{"formula": "double perovskite YBa2SbO6", "sg": "Fm-3m, No. 225", "xc": "r2SCAN0", "calculated Eg^dir [eV]": 6.992}
{"formula": "trigonal disodium hexafluoroiridate", "sg": "P-31m, No. 162", "case": "at 7.5 gigapascals", "xc": "vdW-DF-cx", "near-Fermi-level density of states (DOS, window half-width ≈ 0.2 eV) [states/eV per atom]": 0.809, "electron spin polarization in an energy window around EF [%]": -96.31, "largest local magnetic moment (spin contribution) [μ_B]": 0.662}
{"formula": "monoclinic Ta2Se3", "sg": "P21/m, No. 11", "xc": "AM05", "near-Fermi-level density of states (DOS, window half-width ≈ 0.2 eV) [states/eV per atom]": 0.432}
{"formula": "Na2CdSnSSe3", "sg": "Cm", "xc": "PBEsol", "crystal density [g cm⁻³]": 3.884, "⟨dNN⟩ [Å]": 2.556, "a-axis length [Å]": 8.217, "lattice parameter b [Å]": 8.349, "unit-cell edge length c [Å]": 7.867, "angle between the a and c axes of the conventional cell [°]": 120.1}
{"formula": "In2Ga3P4Sb", "sg": "Cm", "case": "on the lattice of In2Al3P4Sb", "xc": "PBEsol", "effective mass of electrons [m_e]": 0.06}
{"formula": "monoclinic InScCS", "sg": "P2/m, No. 10", "xc": "r2SCAN", "shortest bond length from S to its first coordination sphere [Å]": 2.681, "longest S–X distance (X = first-shell neighbor) [Å]": 2.792}
{"formula": "monoclinic La4AsP2Se", "sg": "P2/m, No. 10", "xc": "HSE06", "calculated bandgap energy [eV]": 0.0}
{"formula": "BaAg2AlSe4", "sg": "I-42m", "case": "on the lattice of BaAg2InSe4", "xc": "MS0", "near-Fermi-level density of states (DOS, window half-width ≈ 0.2 eV) [states/eV per atom]": 0.371}
{"formula": "rhombohedral LuYC3N6", "sg": "R3, No. 146", "case": "lattice fixed to that of LuScC3N6", "xc": "r2SCAN", "strong-absorption onset (α = 10 μm⁻¹) [eV]": 4.232, "power reflection coefficient at 589 nm [%]": 12.78, "real refractive index (589 nm)": 2.113, "extinction coefficient k at 589 nm": 0.000, "real refractive index (193 nm)": 1.789, "extinction coefficient k at 193 nm": 1.357}
{"formula": "orthorhombic Ag3PSe4", "sg": "Pmn21, No. 31", "xc": "PBEsol", "atomic volume [Å³ per atom]": 23}
{"formula": "Pd3Au2Ga2", "sg": "C2/m", "case": "-1% uniaxial strain along [001]", "xc": "HSE12s", "remark": "doubtful: the cells may differ in a second way, such as a distortion that only some of them made, so their differences needn't come from the stated change", "near-Fermi-level density of states (DOS, window half-width ≈ 0.2 eV) [states/eV per atom]": 0.265, "energy difference ΔE with respect to the unstrained lattice [meV atom⁻¹]": -1.833, "uniaxial stress (tension positive) [GPa]": 0.392}
{"formula": "tetragonal YBaSe2Cl", "sg": "P4/mmm, No. 123", "xc": "PBEsol", "θD from the mean sound velocity [K]": 245.7}
{"formula": "rhombohedral CoFeTi2Sb2", "sg": "R3m, No. 160", "xc": "PBEsol", "near-Fermi-level density of states (DOS, window half-width ≈ 0.2 eV) [states/eV per atom]": 1.044, "electron spin polarization in an energy window around EF [%]": -47.63, "largest local magnetic moment (spin contribution) [μ_B]": 0.772}
{"formula": "tetragonal Al2CuPt2CoTi2", "sg": "P-4m2, No. 115", "xc": "PBEsol", "remark": "not the ground state", "net magnetization [μB per atom]": 0.2}
{"formula": "cubic TiHfYKO6", "sg": "F-43m, No. 216", "xc": "PET-MAD-S 1.6 (machine-learned potential)", "atomic volume [Å³ per atom]": 12}
{"formula": "tetragonal Bi5InSr2", "sg": "I4/mmm, No. 139", "case": "input structure in space group I4/mmm", "xc": "r2SCAN", "heat of formation [eV/atom]": -0.5}